At the r2SCAN level, hcp Cd (-2.25% uniaxial strain along [11-20], other dimensions held) (remark: doubtful: two programs disagree under PBEsol) shows a longest distance from Cd to its first shell of neighbours of 3.351 Å.

At the HSE06 level, NaLiCdO₂ (C2/m, No. 12) (+2.25% biaxial strain in the (001) plane) shows a longest distance from Cd to its first shell of neighbours of 2.161 Å and a strain normal to the (001) plane of -1.482 %.

At the r2SCAN level, CdZn₃SeTe₃ (Amm2, No. 38) (+0.5% biaxial strain in the (010) plane) shows a longest distance from Cd to its first shell of neighbours of 2.814 Å and a strain normal to the (010) plane of -0.380 %.

According to r2SCAN, wurtzite-stannite Cu₂CdSiS₄ (at 7.5 GPa) has a longest distance from Cd to its first shell of neighbours of 2.494 Å and a change in volume of -7.472 %.

At the r2SCAN level, Pt₆CdAg₃ (Pm, No. 6) (+0.75% biaxial strain in the (010) plane) shows a longest distance from Cd to its first shell of neighbours of 2.901 Å and a strain normal to the (010) plane of -0.628 %.